triclinic SiGe3S8 in #1 | LDA (remark: doubtful: it includes the strain energy of another functional's geometry) | ΔE_mix vs. P21/c SiS2 and P21/c GeS2: 0.554 meV atom⁻¹